Crystal, Case, Functional, Remark, Result
In2O3 in the amorphous state, "O atom (bonded to 4 In; 3.71 Å from the defect) at interstitial H (charge +1; as a hydroxyl; nearest metals In at 2.7 Å, In at 2.8 Å, In at 3.1 Å, In at 3.2 Å and In at 3.2 Å)", LAK on r2SCAN geometries, such values missed their lab check; a learned potential made the glass; includes a lasting rearrangement of the glass, quadrupole coupling C_Q of ¹⁷O -2.15 MHz
melt-quenched amorphous InGaZnO4 (quench rate 270 K/ps), "O atom (bonded to 1 In, 1 Ga and 1 Zn; 3.29 Å from the defect) at interstitial H (charge +1; as a hydroxyl; nearest metals Ga at 2.5 Å, Ga at 2.6 Å, Ga at 2.7 Å, In at 2.8 Å and Zn at 2.8 Å)", LAK on r2SCAN geometries, such values missed their lab check; a learned potential made the glass, quadrupole coupling C_Q of ¹⁷O 3.64 MHz
amorphous In-Ga-Zn oxide (In:Ga:Zn = 2:1:1), "O atom (bonded to 3 In at 2.03 to 2.12 Å), defect-free, quenched sample 6", DFT (r2SCAN), such values missed their lab check; a learned potential made the glass, quadrupole coupling C_Q of ¹⁷O 4.14 MHz; field-gradient asymmetry η 0.51
amorphous 2:1:2 indium-gallium-zinc oxide, "O atom (bonded to 2 Ga and 1 Zn; 2.90 Å from the defect) at an O vacancy holding two H (charge +2; as one H on metal and a hydroxyl; the missing O was bonded to 1 In, 1 Ga and 2 Zn; nearest metals Zn at 1.8 Å, Zn at 2.0 Å, Ga at 2.2 Å, In at 2.9 Å and Zn at 3.3 Å)", LAK on r2SCAN geometries, such values missed their lab check; a learned potential made the glass, quadrupole coupling C_Q of ¹⁷O 4.53 MHz
amorphous In-Ga-Zn oxide (In:Ga:Zn = 3:1:1), "O atom (bonded to 3 In; 3.70 Å from the defect) at an O vacancy (charge 0; the missing O was bonded to 3 In; nearest metals In at 1.7 Å, In at 2.0 Å, In at 2.6 Å, Zn at 3.3 Å and In at 3.6 Å)", DFT (r2SCAN), such values missed their lab check; a learned potential made the glass, quadrupole coupling C_Q of ¹⁷O 4.54 MHz; field-gradient asymmetry η 0.64
amorphous In-Zn oxide (In:Zn = 1:1), "O atom (bonded to 2 In and 2 Zn; 2.67 Å from the defect) at an O vacancy holding two H (charge 0; as two H on metals; the missing O was bonded to 2 In and 1 Zn; nearest metals Zn at 1.9 Å, In at 2.0 Å, In at 2.1 Å, In at 3.1 Å and In at 3.4 Å)", DFT (r2SCAN), such values missed their lab check; a learned potential made the glass; includes a lasting rearrangement of the glass, quadrupole coupling C_Q of ¹⁷O 1.20 MHz; field-gradient asymmetry η 0.58
non-crystalline Ga-Zn oxide of metal composition Ga:Zn = 1:1, "O atom (bonded to 3 Ga and 1 Zn at 1.96 to 2.09 Å), quenched, defect-free, sample ID 2", r2SCAN with semicore states, such values missed their lab check; a learned potential made the glass, quadrupole coupling C_Q of ¹⁷O 2.20 MHz
amorphous 1:4:1 indium-gallium-zinc oxide, "O atom (bonded to 2 In, 1 Ga and 1 Zn; 3.41 Å from the defect) at interstitial H (charge -1; as a hydroxyl; nearest metals Ga at 2.4 Å, Zn at 2.5 Å, Zn at 2.5 Å, Ga at 2.8 Å and In at 3.0 Å)", HSE06 on r2SCAN geometries, "such values missed their lab check; a learned potential made the glass; it may ionize in a larger cell; metals trap two of the electrons, and in HSE06 such forms are almost never as stable as charge +1", quadrupole coupling C_Q of ¹⁷O 2.04 MHz
amorphous 10:1:1 indium-gallium-zinc oxide, "O atom (bonded to 2 In and 2 Zn; 3.38 Å from the defect) at an O vacancy (charge 0; the missing O was bonded to 2 In and 1 Zn; nearest metals In at 1.7 Å, In at 1.9 Å, Zn at 2.1 Å, In at 3.4 Å and In at 3.5 Å)", HSE06 on r2SCAN geometries, such values missed their lab check; a learned potential made the glass; it may ionize in a larger cell, quadrupole coupling C_Q of ¹⁷O 1.45 MHz
amorphous In-Ga-Zn oxide (In:Ga:Zn = 2:2:1), "O atom (bonded to 2 In and 1 Ga at 1.82 to 2.15 Å), defect-free, quenched sample 7", DFT (r2SCAN), "such values missed their lab check; a learned potential made the glass; the sign means little, as η is near 1", quadrupole coupling C_Q of ¹⁷O 4.17 MHz; field-gradient asymmetry η 0.93
non-crystalline Ga-Zn oxide of metal composition Ga:Zn = 1:5, "O atom (bonded to 1 Ga and 3 Zn; 2.84 Å from the defect) at an O vacancy holding two H (charge 0; as two H on metals; the missing O was bonded to 2 Ga and 1 Zn; nearest metals Ga at 1.7 Å, Zn at 1.9 Å, Ga at 2.9 Å, Zn at 3.4 Å and Zn at 3.6 Å)", DFT (r2SCAN), such values missed their lab check; a learned potential made the glass; includes a lasting rearrangement of the glass, quadrupole coupling C_Q of ¹⁷O 2.75 MHz; field-gradient asymmetry η 0.58
amorphous Ga-Zn oxide (Ga:Zn = 1:2), "O atom (bonded to 1 Ga and 2 Zn; 2.72 Å from the defect) at an O vacancy holding one H (charge +1; as H on metal; the missing O was bonded to 2 Ga and 2 Zn; nearest metals Ga at 1.7 Å, Zn at 2.5 Å, Zn at 2.7 Å, Zn at 3.4 Å and Ga at 3.6 Å)", HSE06 on r2SCAN geometries, such values missed their lab check; a learned potential made the glass; includes a lasting rearrangement of the glass, quadrupole coupling C_Q of ¹⁷O 5.26 MHz
amorphous In-Ga-Zn oxide (In:Ga:Zn = 3:1:2), "O atom (bonded to 2 In and 2 Zn at 1.95 to 2.20 Å), defect-free, quenched sample 3", DFT (r2SCAN), such values missed their lab check; a learned potential made the glass, quadrupole coupling C_Q of ¹⁷O -1.22 MHz; field-gradient asymmetry η 0.65
non-crystalline In-Zn oxide of metal composition In:Zn = 1:3, "O atom (bonded to 1 In and 3 Zn; 2.92 Å from the defect) at an O vacancy holding two H (charge +2; as one H on metal and a hydroxyl; the missing O was bonded to 3 In and 1 Zn; nearest metals Zn at 2.1 Å, In at 2.1 Å, In at 2.2 Å, In at 2.7 Å and Zn at 2.8 Å)", HSE06 on r2SCAN geometries, such values missed their lab check; a learned potential made the glass, quadrupole coupling C_Q of ¹⁷O 2.67 MHz
amorphous In-Ga oxide (In:Ga = 3:1), "O atom (bonded to 3 In and 1 Ga at 1.92 to 2.42 Å) (the lower in coupling of 2 such), defect-free, quenched sample 3", LAK on r2SCAN geometries, such values missed their lab check; a learned potential made the glass, quadrupole coupling C_Q of ¹⁷O -2.38 MHz
amorphous Ga2O3, "O atom (of a hydroxyl; neighbours Ga at 1.88 Å (which has 4 O), Ga at 1.99 Å (5 O); H at 0.983 Å; 0.98 Å from the defect) at interstitial H (charge +1; as a hydroxyl; nearest metals Ga at 2.4 Å, Ga at 2.5 Å, Ga at 2.7 Å, Ga at 3.1 Å and Ga at 3.3 Å)", LAK on r2SCAN geometries, "such values missed their lab check; a learned potential made the glass; includes a lasting rearrangement of the glass; the sign means little, as η is near 1", quadrupole coupling C_Q of ¹⁷O 6.11 MHz; field-gradient asymmetry η 0.94
amorphous In-Ga-Zn oxide (In:Ga:Zn = 1:3:2), "O atom (bonded to 1 Ga and 3 Zn; 3.45 Å from the defect) at an O vacancy holding one H (charge +1; as H on metal; the missing O was bonded to 1 In, 1 Ga and 2 Zn; nearest metals Ga at 1.8 Å, Zn at 1.9 Å, In at 2.4 Å, Zn at 2.6 Å and Ga at 3.6 Å)", LAK on r2SCAN geometries, such values missed their lab check; a learned potential made the glass, quadrupole coupling C_Q of ¹⁷O -2.72 MHz
amorphous 1:1:2 indium-gallium-zinc oxide, "O atom (bonded to 2 In, 1 Ga and 1 Zn at 2.01 to 2.37 Å), quenched, defect-free, sample ID 3", r2SCAN with semicore states, such values missed their lab check; a learned potential made the glass, quadrupole coupling C_Q of ¹⁷O 3.91 MHz
amorphous 1:1:4 indium-gallium-zinc oxide, "O atom (bonded to 4 Zn; 3.13 Å from the defect) at an O vacancy (charge +2; the missing O was bonded to 1 In, 1 Ga and 2 Zn; nearest metals Ga at 2.0 Å, Zn at 2.1 Å, Zn at 2.6 Å, In at 2.7 Å and Zn at 3.2 Å)", DFT (r2SCAN), such values missed their lab check; a learned potential made the glass; includes a lasting rearrangement of the glass, quadrupole coupling C_Q of ¹⁷O -2.40 MHz; field-gradient asymmetry η 0.75
amorphous 1:2:1 indium-gallium-zinc oxide, "O atom (bonded to 2 In and 2 Ga at 2.04 to 2.19 Å), quenched, defect-free, sample ID 2", LAK on r2SCAN geometries, such values missed their lab check; a learned potential made the glass, quadrupole coupling C_Q of ¹⁷O -2.20 MHz
amorphous In-Ga-Zn oxide (In:Ga:Zn = 4:1:1), "O atom (bonded to 4 In; 3.27 Å from the defect) at interstitial H (charge -1; as H on metal; nearest metals In at 1.8 Å, In at 2.1 Å, Zn at 2.2 Å, Zn at 2.8 Å and Ga at 3.0 Å)", HSE06 on r2SCAN geometries, such values missed their lab check; a learned potential made the glass; the structure isn't a minimum in HSE06; usually not the lowest form at this charge, quadrupole coupling C_Q of ¹⁷O -2.79 MHz
non-crystalline In-Ga oxide of metal composition In:Ga = 2:1, "O atom (bonded to 1 In and 2 Ga; 3.05 Å from the defect) at an O vacancy (charge +2; the missing O was bonded to 3 In and 1 Ga; nearest metals In at 2.1 Å, Ga at 2.1 Å, In at 2.4 Å, In at 2.7 Å and Ga at 3.1 Å)", DFT (r2SCAN), such values missed their lab check; a learned potential made the glass, quadrupole coupling C_Q of ¹⁷O 3.99 MHz; field-gradient asymmetry η 0.44
amorphous In-Ga-Zn oxide (In:Ga:Zn = 1:3:6), "O atom (bonded to 1 In, 1 Ga and 1 Zn; 3.34 Å from the defect) at an O vacancy holding one H (charge -1; as H on metal; the missing O was bonded to 2 Ga and 2 Zn; nearest metals Ga at 1.3 Å, Zn at 1.8 Å, Zn at 2.0 Å, Zn at 3.1 Å and Ga at 3.6 Å)", DFT (r2SCAN), "such values missed their lab check; a learned potential made the glass; metals trap two of the electrons, and in HSE06 such forms are almost never as stable as charge +1; includes a lasting rearrangement of the glass", quadrupole coupling C_Q of ¹⁷O 4.85 MHz; field-gradient asymmetry η 0.32
amorphous In-Ga oxide (In:Ga = 1:5), "O atom (bonded to 1 In and 2 Ga at 1.86 to 2.16 Å), defect-free, quenched sample 2", DFT (r2SCAN), such values missed their lab check; a learned potential made the glass, quadrupole coupling C_Q of ¹⁷O 5.67 MHz; field-gradient asymmetry η 0.63
amorphous 5:1:3 indium-gallium-zinc oxide, "O atom (bonded to 2 In and 2 Zn at 1.96 to 2.16 Å), quenched, defect-free, sample ID 2", DFT (r2SCAN), such values missed their lab check; a learned potential made the glass, quadrupole coupling C_Q of ¹⁷O 2.50 MHz; field-gradient asymmetry η 0.63